Calculations on SnO2 (P42/mnm) doped on the Sn site at an atomic ratio Mo/(Mo+Sn) of 6.25% (1.7×10²¹ cm⁻³) (periodic neutral impurities, r2SCAN lattice of the undoped host, spin-orbit coupling neglected) with TASK on r²SCAN geometries (remark: not checked against measurements) yield a mean energy of the minority-spin Mo d level in the conduction band (above the valence band edge) of 4.73 eV, a bottom of the minority-spin Mo d level in the conduction band (above the valence band edge) of 4.34 eV, a top of the minority-spin Mo d level in the conduction band (above the valence band edge) of 5.49 eV, a minority-spin Mo d-level occupancy in the CB of 0.0 % and a share on Mo of the minority-spin Mo d level in the conduction band of 70 %. With scalar-relativistic PBE0, we obtain for an isolated pair of neutral Sc and Zr atoms (lowest electronic state found, relative to the separate atoms) (remark: not checked against measurements) an interatomic potential energy U(r) at r = 0.6 Å of 847.9 eV, an interatomic potential energy U(r) at r = 0.7 Å of 514.0 eV, an interatomic potential energy U(r) at r = 0.8 Å of 314.8 eV, an interatomic potential energy U(r) at r = 0.9 Å of 193.4 eV, an interatomic potential energy U(r) at r = 1 Å of 122.9 eV and an interatomic potential energy U(r) at r = 1.1 Å of 78.54 eV. Calculations on the reaction CH3C(CH2)CH2* → tmm* + H* on N-terminated ε-TaN(10-11) (tmm: trimethylenemethane) with harmonic transition-state theory on r²SCAN+rVV10//rev-vdW-DF2 (remark: the same calculation in rev-vdW-DF2 missed its lab check on barriers) yield a log10 kf(200 °C) in s⁻¹ of 6.9, a log10 kf(300 °C) in s⁻¹ of 8.0, a log10 kf(400 °C) in s⁻¹ of 8.8 and a log10 of the reverse rate constant in s⁻¹ at 300 °C, per site at unit coverages of -0.5. With r²SCAN-D4//PBE0-D3(BJ), we obtain for the gas-phase reaction Al(CH3CH(CH3)O)(C2H5)2 → AlH(CH3CH(CH3)O)(C2H5) + C2H4 (remark: the same calculation in ωB97M-V missed its lab check) a ΔrH(298 K) of 126.8 kJ mol⁻¹. With RPBE at r²SCAN's lattice, we obtain for a hydrogen–sulfur defect pair (H(i)–S(N)) in wurtzite GaN (charge 0, Cs symmetry, local vibrational mode: the 2nd highest of 3) a harmonic vibrational frequency of 1331 cm⁻¹. With rev-vdW-DF2, we obtain for the reaction MoCp(CO)2(NO)* → MoCp(CO)(NO)* + CO* on Mo(110) precovered with 11.4 O per nm² (1.75 nm² surface supercell) (remark: this method puts whole depositions too far uphill; the layer rearranges into a higher form than its reference, and a lower one may exist; the layer has a lower arrangement that the search missed) an energy of reaction with all species adsorbed separately of -0.79 eV. Calculations on gaseous CClBr2I (name: dibromochloroiodomethane) with r²SCAN-D4//ωB97X-D3(BJ) (remark: not checked against measurements) yield a vertical electron affinity (VEA) of 1.20 eV, an EA_ad of 2.13 eV and an anion VDE of 2.79 eV. Calculations on a vacancy–carbon defect pair (V(As)–C(As)) in zinc-blende GaAs (in the q = 0 charge state) with r2SCAN yield an As Bader charge (one atom, 5.4 Å from the defect center) of -0.66 e, a Ga Bader charge (one atom, 5.9 Å from the defect center) of 0.66 e, an As Bader charge (one atom, 5.9 Å from the defect center) of -0.67 e and a Ga Bader charge (one atom, 6.6 Å from the defect center) of 0.66 e. Calculations on the aqueous conversion of [W(OH)3(H2O)3]⁺ (distorted octahedral, triplet) to [W(OH)3(H2O)2]⁺ (trigonal bipyramidal, triplet) (water in the balanced reaction taken as liquid) with LC-ωPBE-D3(BJ)/SMD//B3LYP-D4 with no outer waters (remark: not checked against measurements) yield a ΔG°(25 °C) of 5.7 kJ mol⁻¹. Calculations on interstitial H in diamond-cubic Ge (space group Fd-3m) (at the measured lattice, charge -1, C3v symmetry, local vibrational mode: the highest of 2, mainly a stretch of Ge-H) with r2SCAN (remark: the cell may be too small) yield a harmonic vibrational frequency of 1428 cm⁻¹, a harmonic vibrational frequency (64-site supercell, single k-point) of 1475 cm⁻¹ and an ω_harm (defect H → D) of 1014 cm⁻¹. Calculations on SiH3Cl on Si-terminated TaSi2(10-12) with RPBE//rev-vdW-DF2 (remark: the same calculation in rev-vdW-DF2 missed its lab check) yield an adsorption energy, with more negative values meaning stronger binding of -0.19 eV and a ΔE_form with SiH4, HCl and H2 gases as the energy reference of -0.87 eV. With scalar-relativistic r²SCAN, we obtain for an isolated pair of neutral Be and Lu atoms (lowest electronic state found, the interaction energy over the bare nuclei's repulsion) (remark: not checked against measurements) a Coulomb screening function at an internuclear distance of 1 Å of 0.00940, a Coulomb screening function at an internuclear distance of 1.1 Å of 0.00667, a Coulomb screening function at an internuclear distance of 1.2 Å of 0.00482, a Coulomb screening function at an internuclear distance of 1.3 Å of 0.00357, a Coulomb screening function at an internuclear distance of 1.4 Å of 0.00271 and a Coulomb screening function at an internuclear distance of 1.5 Å of 0.00209. With r2SCAN, we obtain for lead substituting for hafnium in ordered Hf0.5Zr0.5O2 (space group Cmmm) a Bader charge of the Pb atom in charge state 0 of 2.24 e and a Bader charge of the Pb atom in charge state -2 of 1.44 e. Calculations on the reaction H2O(g) → O(surface) + H2(g) on O/Cu(110) with 8.4 O atoms nm⁻² adsorbed on the originally clean surface (surface unit cell of 0.72 nm²) with r²SCAN+rVV10 (remark: this method missed its lab check; a rebuilt layer, which a real surface needn't reach) yield an avg. reaction energy, zero to current coverage of 0.40 eV. Calculations on N on O's site in amorphous In-Ga oxide (In:Ga = 2:1) (at an O site originally bonded to In at 2.14 Å, In at 2.16 Å, In at 2.20 Å, In at 2.38 Å) with r2SCAN (remark: a learned potential made the glass; not checked against measurements, and a related check on crystals missed; one site in one model) yield an energy of the oxygen vacancy filling reaction with half a molecule of N2 (defect charge 0 unfilled and -1 filled, Fermi level at the conduction band minimum, negative if favoured) of 0.57 eV and an energy of the oxygen vacancy filling reaction with half a molecule of N2 (defect charge +2 unfilled and -1 filled, Fermi level at the conduction band minimum, negative if favoured) of 0.68 eV. Calculations on the vapor-phase ligand metathesis of Ti(CH3)Cl3 with AlH3 giving TiHCl3 and AlH2(CH3) with ωB97M-V//ωB97X-D3(BJ) (remark: not checked against measurements) yield a ΔrH(298 K) of 13.2 kJ mol⁻¹, a Gibbs free energy of reaction at 100 °C and 1 bar of 4.0 kJ mol⁻¹, a Gibbs free energy of reaction at 200 °C and 1 bar of 1.9 kJ mol⁻¹, a Gibbs free energy of reaction at 300 °C and 1 bar of 0.0 kJ mol⁻¹ and a Gibbs free energy of reaction at 400 °C and 1 bar of -1.9 kJ mol⁻¹. With rev-vdW-DF2//r²SCAN+rVV10, we obtain for an inhibitor layer of 1,3-diisopropylimidazol-2-ylidene (bound by IiPr → IiPr*) on OH-terminated amorphous Al2O3 (7.2 OH nm⁻²) (1.11 nm² surface unit cell) (remark: r2SCAN+rVV10 missed its lab check on layers' densities and losses; one more molecule would fit; one patch of a glass that a learned potential made; the slab has a lower form) an areal density at saturation (limit: no sites left, or further molecules bound more than 0.5 eV less strongly than the first) of 0.9 molecules per nm². Calculations on the SnCl4/RuAl(110) adsorption system with a bare substrate (not dissociated, surface concentration 1.00E14 cm-2) with r²SCAN+rVV10 (remark: partly dissociated, with a bond stretched by over 18%; at best metastable, as a reacted form is lower in r2SCAN+rVV10) yield a net atoms-in-molecules (Bader) charge on the adsorbate of -0.95 e and a ΔWF on adsorption of 0.94 eV. With r2SCAN, we obtain for boron substituting for aluminum in B3 AlP (electrically neutral) an off-center displacement of B of 0.00 Å. With PW6B95-D3(BJ)//ωB97X-D3(BJ), we obtain for the product complex of the gas-phase protolysis MoCp(CO)2(NO) + HCl → MoCl(CO)2(NO) + CpH (singlet) (remark: not checked against measurements) an enthalpy change from the free reactants at 298 K of 22.2 kJ mol⁻¹. With HSE06 (partly with r²SCAN force constants) + T-matrix and Boltzmann transport, we obtain for boron substituting for indium in zinc-blende InP (space group F-43m) (neutral charge state, defect density 1×10²⁰ cm⁻³) (remark: the same calculation in r2SCAN missed its lab check) a lattice thermal conductivity at 300 K with defect scattering from the mass difference only of 36.7 W/mK and a lattice thermal conductivity at 300 K with defect scattering from force-constant changes only of 36.5 W/mK. With r²SCAN+rVV10, we obtain for a fully strained (unrelaxed in-plane) epitaxial Cu layer on V(110) (1 ML film) (remark: the slab's magnetism may be an artefact) a WF of 4.21 eV, a nearest-neighbor distance from the first layer to substrate V of 2.50 Å, a Bader partial charge per atom in the first layer of -0.33 e, a magnitude of the Hirshfeld spin population N↑ − N↓ per atom in the top layer of 0.01 Bohr magnetons and an Ed − EF of the surface layer of -2.91 eV. With B2GP-PLYP-D3(BJ)//ωB97X-D3(BJ), we obtain for the gas-phase ion-pair formation e⁻ + ZrCp(NMe2)3 → Zr(NMe2)3⁺ + Cp⁻ + e⁻ (remark: not checked against measurements) a reaction threshold energy from thermochemistry at 0 K of 7.54 eV. Calculations on HBr adsorbed on a free monolayer of MoS2, with one top S in 16 missing (coverage 0.72 per nm², intact) with rev-vdW-DF2//r²SCAN+rVV10 (remark: not checked against measurements) yield an Ead (negative values indicate attraction to the surface) of -0.26 eV.